Computed values

Compound & Space group & System & Theory & Result \\
\hline
Hf2ON2 & P1 & interstitial O & r²SCAN with HSE06 band edges & unpaired electrons (charge +1) 1; unpaired electrons (charge 0) 0.00; unpaired electrons (charge -2) 0.00 \\
CaC$_{2}$ & I4/mmm & $\mathrm{H_{i}}$ & hybrid DFT (HSE06) & transition level above valence band (+1/0) 2.54 eV; transition level below conduction band (+1/0) 0.07 eV \\